We ran HSE06 on a neutral Ge monovacancy (site 11 of 11) in ordered Sn0.0625Ge0.6875Si0.25 (space group P1) (32-atom simulation cell) and found that its near-Fermi-level density of states (DOS, window half-width ≈ 0.4 eV) is 0.153 states/eV per atom.

We ran PBEsol+DMFT on the (100) surface of Pd5Se (space group C2/m) (11.5 Å film) and found that its highest long-lived on-site d-electron moment in the paramagnetic (PM) phase is 0.079 μB, its max. d-shell μ_inst is 0.763 μB and its quasi-particle mass in units of the bare band mass is 1.129.

When a (010)-oriented slab of SrLa5Ag6 (roughly 8 Å in thickness, a {110} face of the cubic parent, outermost silver substituted with gold) is calculated with HSE06, the WF is 2.83 eV.

We ran r²SCAN on ordered BeCu2Sn0.5Ge0.5S4 (space group C2) and found that its enthalpy of formation is -0.63 eV atom⁻¹.

We ran MACE-MPA-0+D3(BJ) (machine-learned potential) on an atomically thin sheet of InRhBr6 (space group C2) (layer count 1) and found that its enthalpy of formation is -0.88 eV atom⁻¹.

When Mn substituting for Fe in Sr3HfFe2O9 (space group P-3m1) (1 in 6) is calculated with r2SCAN+rVV10 (remark: doubtful: the cells may differ in a second way, such as a distortion that only some of them made, so their differences needn't come from the stated change), the largest atomic spin magnetic moment is 3.566 μB.

We ran HSE06 on Te replacing Se in Pd2Se3 (space group R-3c) (substituted fraction x = 1/24) (remark: doubtful: it includes the strain energy of another functional's geometry) and found that its substitutional energy is -0.04 eV.

We ran r²SCAN on TbAgTe2 (space group P-421m) (remark: not the ground state) and found that its largest atomic spin magnetic moment is 5.776 μB.

We ran PET-OMat-S (machine-learned potential) on La3FeC3 (space group Cmcm) and found that its bulk modulus B0 is 81 GPa.

We ran r²SCAN on Mn replacing vanadium in trivanadium tetrasulfide (V3S4) (space group P63/m) (substituted fraction x = 1/12) (remark: doubtful) and found that its DOS spin polarization near EF is 0.94 %, its M_tot per cell is 2.388 μB and its largest atomic spin magnetic moment is 4.025 μB.

We ran GAM on Fr2HCl (space group R-3m) and found that its electron effective mass m* is 0.45 m₀.

When Ni8CuRhAl10 (space group I4/mmm) is calculated with GGA-PBEsol, the enthalpy of formation is -0.68 eV atom⁻¹.

We ran r²SCAN on a (10-10)-oriented CdZn2S3 surface (space group P31m) (film thickness 17.5 Å) and found that its ionization energy is 6.17 eV.

When CuZnP2O7 (space group C2) is calculated with r2SCANh (remark: doubtful), the theoretical width of the largest electronic gap close to EF is 2.703 eV.

We ran r2SCAN+rVV10 on Pd replacing Zn in B3 zinc oxide (substituted fraction x = 1/16) (remark: doubtful: the cell's symmetry or starting geometry may have kept it from a lower structure) and found that its theoretical energy gap between occupied and unoccupied states is 0.000 eV.

We ran r²SCAN on a neutral Al-on-As antisite in In3AlAsSb3 (space group C2) (48-atom cell, from the pure elements) (remark: doubtful) and found that its defect formation energy is 2.22 eV.